Calculated properties

According to r2SCAN meta-GGA, Mn2Si3O8 (P-4) has a ρ of 3.05 g/cm^3, an energy above the convex hull of competing phases of 49 meV per atom and a cohesive energy per atom of 5.97 eV atom⁻¹.
According to r2SCAN+U+rVV10, Ga2SnVO4 (P3) (remark: the magnetic order is undecided) has a net spin moment of 0.25 μB/atom.